Formula	Space group	Theory	Remark	Result
Ba6ZrO8	Fm-3m, No. 225	r²SCAN+SOC	-	r2SCAN gap with SOC 2.95 eV
KTlTe5	Cm	r²SCAN+rVV10	-	V/N 35.8 Å3/atom
Ce3PdPt2Sn3	P-62m	r2SCAN	-	⟨q_Bader⟩(Ce) 1.49 e; ⟨q_Bader⟩(Pd) -0.97 e; ⟨q_Bader⟩(Pt) -1.57 e; ⟨q_Bader⟩(Sn) -0.12 e
CuTa2Se5	Cmcm, No. 63	r²SCAN+rVV10	-	principal EFG component Vzz at the Cu site 2.11 ×10²¹ V/m²; asymmetry parameter of the electric field gradient at Cu 0.10; magnitude of the Cu quadrupole coupling constant 11.2 MHz; position of the highest-frequency peak in the copper NQR spectrum 5.62 MHz; principal EFG component Vzz at the Ta site -17.8 ×10²¹ V/m²; asymmetry parameter of the electric field gradient at Ta 0.68
YAgZnF6	P-31c, No. 163	r2SCAN	-	hole effective mass in the ab plane 12 m0; m*h,∥c 9.0 m0
C18H12Cl4	P2_1/c, No. 14	HSE06	-	calculated min. direct gap 2.29 eV; bandgap calculated with spin–orbit coupling (SOC) 2.29 eV
ordered Cs0.5Na0.5NH2	P3_221, No. 154	r2SCAN	-	principal EFG component Vzz at the Cs site 7.63 ×10²¹ V/m²; asymmetry parameter of the electric field gradient at Cs 0.57; magnitude of the Cs quadrupole coupling constant 0.633 MHz; position of the highest-frequency peak in the cesium NQR spectrum 0.131 MHz; principal EFG component Vzz at the Na site 1.49 ×10²¹ V/m²; asymmetry parameter of the electric field gradient at Na 0.32
K3Ce2ScSe6	C2/m, No. 12	r²SCAN+rVV10	-	electron effective mass m* 1.10 m0
Rb3Dy3NpS8	R-3m, No. 166	r²SCAN+rVV10	-	shortest Np–S bond length 2.71 Å; shortest Dy–S bond length 2.75 Å; shortest Rb–S bond length 3.32 Å
BaPt2Zn2	I4/mmm	r2SCAN	-	shear modulus G 28.1 GPa; Young's modulus E 76.3 GPa; Poisson ratio (ν) 0.36; ρ 10.5 g/cc; incompressibility K 89.6 GPa; universal anisotropy factor AU 0.56
C14H13IN2PdS	P-1	r²SCAN+rVV10	-	hole mass along an axis tilted 12° from [1−1−1] 3.3 m0; hole mass along an axis tilted 14° from [01−1] 13 m0; hole mass along an axis tilted 25° from [110] 26 m0
Ba2ErInS5	Cmc21	r²SCAN+rVV10	4f levels left out	formation energy relative to the convex hull 5 meV per atom; ρ 5.03 g/cc
Y3Ru2Ga9	Immm, No. 71	r2SCAN	-	average interband ε₂ between 800 and 2500 nm 32
ordered BaZn2Ga1.5Al0.5	P-4m2, No. 115	r2SCAN	-	V/N 22.0 Å3/atom
VMoB3	Cmcm, No. 63	r2SCAN	-	ε′(633 nm) -7.1; Im(ε) at 633 nm 21
K2CeCuF8	P-1, No. 2	r²SCAN shifted to the HSE06 gap	-	static refractive index n(0) 1.54; ε_inf 2.39; index of refraction at 589 nm 1.57; birefringence in the long-wavelength limit 0.097; Δn at 589 nm 0.127; νd 21
ScNi2Si2	I4/mmm, No. 139	r2SCAN	-	ε2^inter(3 eV) 12; ε2^inter(5 eV) 7.8
BaMnAl4	Pmma, No. 51	r2SCAN	-	slope of ln(magnetic moment) vs. ln(volume) 0.82; incompressibility K 46.5 GPa
TaNiS3	P2_1/m, No. 11	r²SCAN+rVV10	-	unscreened plasma energy of the conduction electrons 2.32 eV; lowest bare plasma energy over all polarisations 1.49 eV; energy of the lowest plasmon mode 21.08 eV; solar absorptance at zero transmittance 61 %; visible transmittance T_vis at a film thickness of 10 nm 40 %; width of the hyperbolic region 0.00 eV
La5Cu2Au5	C2/m, No. 12	r2SCAN	-	DOS at EF 0.63 per eV per atom
NiAg2Zn3	Cmmm, No. 65	r2SCAN	-	L* 77; a* value 9; color parameter b* 1; C*ab 9
Ca3Cu2Zn3	Cmcm, No. 63	r2SCAN	-	principal EFG component Vzz at the Cu site 1.93 ×10²¹ V/m²; asymmetry parameter of the electric field gradient at Cu 0.02; magnitude of the Cu quadrupole coupling constant 10.2 MHz; position of the highest-frequency peak in the copper NQR spectrum 5.12 MHz
NaCa2MoF8	Cmmm, No. 65	r²SCAN+U shifted to the HSE06 gap	-	static refractive index n(0) 1.47; ε_inf 2.17; index of refraction at 589 nm 1.48; birefringence in the long-wavelength limit 0.033; Δn at 589 nm 0.034; νd 68
ZrNiPtAl	F-43m, No. 216	r2SCAN	-	plasma energy ħω_p 4.65 eV; RMS Fermi velocity 4.42 ×10⁵ m/s; product of resistivity and mean free path 10.3 ×10⁻¹⁶ Ω m²